formula	space group	case	functional	result
MgLaCu2	No. 225	-	LDA	density of electronic states g(E) within roughly 0.2 eV on either side of the Fermi level 0.771 states/eV per atom; mean carrier speed at the Fermi energy 4.140 10⁵ m/s
VW	No. 129	-	r²SCAN	density of electronic states g(E) within roughly 0.2 eV on either side of the Fermi level 0.864 states/eV per atom; mean carrier speed at the Fermi energy 5.012 10⁵ m/s; orientationally averaged unscreened plasma frequency 7.196 eV; unscreened plasma energy in the basal plane 7.177 eV; Drude plasma energy ħω_p along the c axis 7.232 eV; bulk resistivity × MFP, directional mean 5.960 10⁻¹⁶ Ω m²
Co2RhAl3	No. 123	-	r2SCAN+rVV10	density of electronic states g(E) within roughly 0.2 eV on either side of the Fermi level 0.290 states/eV per atom; spin polarization near the Fermi level 40.72 %; largest local magnetic moment (spin contribution) 0.423 μB
SrGaP	No. 129	constrained to the SrSnP lattice	r²SCAN	density of electronic states g(E) within roughly 0.2 eV on either side of the Fermi level 0.166 states/eV per atom